{"formula": "magnesium metagermanate", "sg": "R-3, no. 148", "case": "constrained to the MnGeO3 lattice", "xc": "DFT-PBEsol", "mean distance to the nearest neighbour [Å]": 1.931, "mean distance from the Mg site to its 6 nearest neighbours [Å]": 2.163}
{"formula": "In6AlP7", "sg": "I-4m2, no. 119", "case": "(001) in-plane biaxial strain of +4.5%, no out-of-plane cell relaxation", "xc": "DFT (LDA)", "mean distance to the nearest neighbour [Å]": 2.567, "shortest distance from Al to its first shell of neighbours [Å]": 2.471, "longest distance from Al to its first shell of neighbours [Å]": 2.471}
{"formula": "tetragonal lead(II) titanate", "case": "(001) in-plane biaxial strain of +3%, no out-of-plane cell relaxation", "xc": "DFT-PBEsol", "mean distance to the nearest neighbour [Å]": 2.013, "shortest distance from Pb to its first shell of neighbours [Å]": 2.506, "longest distance from Pb to its first shell of neighbours [Å]": 2.881}
{"formula": "ZrPtS2Se2", "case": "2D slab, +3% in-plane uniaxial strain perpendicular to the shortest lattice vector, other dimensions fixed", "xc": "DFT-PBE", "mean distance to the nearest neighbour [Å]": 2.495, "height between the outermost atoms [Å]": 3.256, "shortest distance from Zr to its first shell of neighbours [Å]": 2.512, "longest distance from Zr to its first shell of neighbours [Å]": 2.779}
{"formula": "WMoS2Se2", "case": "sheet, +3.2% biaxial strain in its plane", "xc": "DFT-PBE", "mean distance to the nearest neighbour [Å]": 2.476, "height between the outermost atoms [Å]": 3.374, "shortest distance from Se to its first shell of neighbours [Å]": 2.558, "longest distance from Se to its first shell of neighbours [Å]": 2.592}
{"formula": "CaPd5", "sg": "P6/mmm", "case": "+2.25% shear strain between [11-20] and [0001]", "xc": "DFT-PBEsol", "mean distance to the nearest neighbour [Å]": 2.700, "shortest distance from Pd to its first shell of neighbours [Å]": 2.628, "longest distance from Pd to its first shell of neighbours [Å]": 2.690}
{"formula": "Ni2MgGe", "sg": "Fm-3m, no. 225", "case": "constrained to the Ni2MgSn lattice", "xc": "DFT-PBEsol", "mean distance to the nearest neighbour [Å]": 2.638, "mean distance from the Ge site to its 8 nearest neighbours [Å]": 2.638}
{"formula": "strontium monosulfide", "sg": "Fm-3m, no. 225", "case": "constrained to the SrSe lattice", "xc": "DFT (r2SCAN)", "mean distance to the nearest neighbour [Å]": 3.140, "mean distance from the S site to its 6 nearest neighbours [Å]": 3.140}